5-cation-layer unsupported (110) slab of polar Pmn2_1 HfO2, indices for (a, b, c) = (3.4, 5.1, 3.8) Å, 1 HF(ads) per 47 Å² on each side | r2SCAN+rVV10 (remark: the same calculation in HSE06 missed its lab check; sensitive to the arrangement of H; the k-mesh can miss a band edge) | ionisation energy (from the bulk band edge, mean of both faces): 7.68 eV
slab model of the monoclinic Hf0.5Zr0.5O2 (011) surface (P21/c, free-standing, 8 cation layers), Hf/Zr alternating plane by plane, after adsorption of 4 H2O per side per 38 Å² cell | one-shot HSE06 on r2SCAN+rVV10 orbitals and geometries (remark: not checked against measurements; some molecules are loosely bound and turn easily; sensitive to the arrangement of H; the k-mesh can miss a band edge) | ionisation energy (face with the higher vacuum level): 6.07 eV | ionisation energy (face with the lower vacuum level): 6.02 eV | electron affinity (face with the higher vacuum level): 0.62 eV | electron affinity (face with the lower vacuum level): 0.56 eV | computed band gap (counting any surface states): 5.45 eV
a free-standing (101) film of 2 cation layers cut from tetragonal (P42/nmc) ZrO2, indexed on a 3.6 × 3.6 × 5.2 Å cell, with 4 × (O replaced by 2 F) on each face per 45 Å² cell | one-shot HSE06 on r2SCAN+rVV10 orbitals and geometries (remark: not checked against measurements; the film left that phase as it relaxed, and what it became depends on the search; the phase may yet survive in DFT; the k-mesh can miss a band edge) | ionisation energy (mean of both faces): 10.54 eV | electron affinity (mean of both faces): 4.08 eV | computed band gap (counting any surface states): 6.45 eV